DFT results

- wurtzite GaN (P63mc), Os on Ga's site, charge +2, spin 1/2, about Cs symmetry, nucleus: Ga with 4 N at 1.93 to 2.03 Å, 3.27 Å from the atom with the most spin, mean of 2 alike: PBEsol on HSE06 geometries (remark: the isotropic part lacks core polarization) ⁶⁹Ga isotropic hyperfine coupling 26.5 MHz, anisotropic part (A∥ − a_iso)/2 of the ⁶⁹Ga hyperfine interaction 5.29 MHz